Calculated properties

| Crystal | Symmetry | System | Theory | Result |
|---|---|---|---|---|
| Sr₃Mo₂O₇ | No. 15 | - | r2SCAN+U | calculated Kane energy at the minimum direct band gap 0.00 eV; calculated absorption onset relative to the band gap 0.38 eV; 589 nm birefringence 2.386; refractive index at 589 nm 1.80 |
| double perovskite Ba₂NiMoO₆ | - | - | r2SCAN+U | calculated Kane energy at the minimum direct band gap 0.00 eV; calculated absorption onset relative to the band gap 0.19 eV; 589 nm birefringence 0.001; refractive index at 589 nm 2.59 |
| Sc2TiO5 | Cmc21 | gap: HSE06, wavelength: 589, thickness: 500 | r2SCAN | calculated Kane energy at the minimum direct band gap 0.38 eV |
| Bi(TeO₃)I | No. 14 | - | r2SCAN+rVV10 | calculated Kane energy at the minimum direct band gap 0.03 eV; calculated absorption onset relative to the band gap 0.29 eV |
| YScO₂(O₂) | No. 8 | - | r2SCAN | calculated Kane energy at the minimum direct band gap 0.13 eV |
| PbTi₂O₆ | No. 60 | gap: HSE06, wavelength: 589, thickness: 500 | r2SCAN | calculated Kane energy at the minimum direct band gap 0.03 eV |
| BaAg₆O₄ | No. 52 | - | r2SCAN | calculated Kane energy at the minimum direct band gap 0.00 eV |